| Formula | Space group | System | Functional | Remark | Result | experiment |
|---|---|---|---|---|---|---|
| Pt2Ni3Sn4 | P3m1 | neutral antisite Ni on the Pt sublattice (Ni_Pt) (8-fold site), 36 atoms per supercell | HISS | - | density of states within about 0.4 eV of the Fermi level 0.310 states/eV per atom | - |
| rock-salt GaTe | Fm-3m | S substituting for Te, 1 in 27 | r²SCAN+SOC | doubtful | density of states within about 0.4 eV of the Fermi level 0.440 states/eV per atom | - |
| Mo2SSe2Te | Cm | sheet, 1 layer | PET-OMat-S+D3(BJ) (machine-learned potential) | - | formation energy -0.55 eV/atom | - |
| Rb2KVOF5 | I4mm | Ba replacing Rb (Ba_Rb), 1 in every 6 substituted | r2SCAN | doubtful: the moment doesn't fit the electron count, so bands are partly filled on this k-mesh | net spin moment of the cell 2.638 μB; largest spin moment on one atom 1.003 μB | - |
| Pd2TeSe6 | P-31m | - | PBEsol | - | lattice constant a 6.702 Å; lattice constant c 4.812 Å; density 7.223 g/cm³; mean distance to the nearest neighbour 2.582 Å; shortest distance between two atoms 2.555 Å | - |
| Pb3CdSeTe3 (010) surface | Cm | 6.6 Å thick film | HISS | doubtful: it includes the strain energy of another functional's geometry | surface energy 0.40 J/m2 | - |
| RuCo2NiPtAl5 | Amm2 | - | r2SCAN | - | density of states within about 0.4 eV of the Fermi level 0.414 states/eV per atom; energy of mixing from RuCo2Ni2Al5 and RuCo2Pt2Al5 in the Amm2 structure 16.75 meV/atom | - |
| NbFeCo4 | F-43m | - | N12 | - | density of states within about 0.4 eV of the Fermi level 1.383 states/eV per atom; spin polarisation near the Fermi level -54.27 %; largest spin moment on one atom 2.526 μB | - |
| Fe10SnPb | C2/m | - | PBEsol | - | density 9.752 g/cm³; mean distance to the nearest neighbour 2.466 Å; lattice constant a 8.173 Å; lattice constant b 8.166 Å; lattice constant c 4.953 Å; β of the conventional cell 114.4 ° | - |
| ZrTiAs2 | P-3m1 | - | SevenNet-l3i5 (machine-learned potential) | - | shear modulus (Hill average) 46.52 GPa; Young's modulus (Hill average) 122.0 GPa; elastic constant C11 145.2 GPa; elastic constant C12 75.11 GPa; elastic constant C13 95.36 GPa; elastic constant C33 153.6 GPa | - |
| TaWMo4Al2 | R-3m | - | PBEsol | - | elastic constant C33 380.3 GPa; elastic constant C44 58.13 GPa; Poisson's ratio (Hill average) 0.363; longitudinal speed of sound in a polycrystal 5.410 km/s; transverse speed of sound in a polycrystal 2.506 km/s; elastic Debye temperature 337.6 K | - |
| pyrite palladium pernitride (001) surface | Pa-3 | 4.8 Å thick film | PBEsol+DMFT | - | computed band gap 0.72 eV | - |
| Sr3NbTi2O9 | Cmmm | neutral vacancy on the O sublattice (V_O) (site 4 of 4), 30-atom supercell, elemental reference states | r2SCAN | - | formation energy 6.61 eV | - |
| Hf4BN3 | Pm-3m | - | PBEsol | - | density of states within about 0.4 eV of the Fermi level 0.271 states/eV per atom | - |
| beta-cristobalite silica | I-42d | Te replacing Si (Te_Si), 1 in every 8 substituted | HSE06 | - | computed widest gap near the Fermi level 5.457 eV; computed gap between filled and empty levels 5.457 eV | undoped SiO2 (amorphous, fused silica): band gap = 8.9 eV |
| Pu2Ni2Sn (100) surface | P4/mbm | 10.5 Å thick film | optPBE-vdW | not the ground state | density of states within about 0.2 eV of the Fermi level 2.957 states/eV per atom; spin polarisation near the Fermi level 83.83 %; largest spin moment on one atom 5.345 μB | - |